First-principles data

1. Ca2Mg4TeS5 [C2/m]: r2SCAN hole effective mass mh* harmonically averaged over directions 0.442 m₀, modulus of rigidity (Hill average) 42.62 GPa, E_Hill 105.1 GPa, highest Γ-point phonon frequency of the simulation cell 361.2 cm-1, energy of mixing ΔE_mix (reference states: CaMg₂S₃ and CaMg₂Te₃, both in space group P-3m1) 39.50 meV per atom, polycrystalline Poisson's ratio ν (Hill average) 0.233
2. MgB₂SiN₄ [I-42m]: PBEsol (remark: doubtful) hole effective mass mh* harmonically averaged over directions 1.787 m₀